Simulation summary

Si on C's site next to Ti on Si's site in 4H-SiC (space group P63mc) (4H polytype, charge -1, spin 1/2, on the quasi-cubic site of C and the quasi-cubic site of Si, about Cs symmetry, nucleus: Si with 4 C at 1.83 to 1.90 Å, 3.23 Å from the atom with the most spin, mean of 2 alike) was studied in HSE06 hybrid DFT (remark: the isotropic part lacks core polarization), where its ²⁹Si HFC A_xx (principal value of smallest magnitude) equals -19.5 MHz, its middle principal silicon-29 HFC value by magnitude equals -20.3 MHz and its largest-magnitude principal component of A(²⁹Si) equals -23.3 MHz.
Within HSE06 hybrid DFT, Hg substituting for Si (Hg_Si) in beta-silicon nitride (charge 0, spin 1, about Cs symmetry, nucleus: Si with 4 N at 1.72 to 1.73 Å, 1.73 Å from the atom with the most spin) (remark: the isotropic part lacks core polarization) is found to have a ²⁹Si HFC A_xx (principal value of smallest magnitude) of 13.2 MHz, a middle principal silicon-29 HFC value by magnitude of 13.9 MHz and a largest-magnitude principal component of A(²⁹Si) of 13.9 MHz.